Simulation summary

We ran r²SCAN on the Si dangling bond with one back bond each to Ge, O and Si near the SiO₂/Si₀.₅Ge₀.₅(001) interface (Si₀.₅Ge₀.₅ strained to Si) (0.7 Å into the Si0.5Ge0.5 from interface 2, total charge +1, reaction: among the atoms of Si-H + H in a bond of the channel, a step that breaks Si-H and Si-H and forms Si-Si and H-H) (remark: one path at one site in one model; the same calculation in HSE06 missed its lab check) and found that its energy of the reaction's starting state measured from an isolated uncharged dangling bond, H₂ in vacuum and a hole at the Si₀.₅Ge₀.₅ valence-band top is 0.23 eV and its FS energy vs. bare neutral DB, H₂(g) and a hole at the Si₀.₅Ge₀.₅ VB edge is 0.65 eV.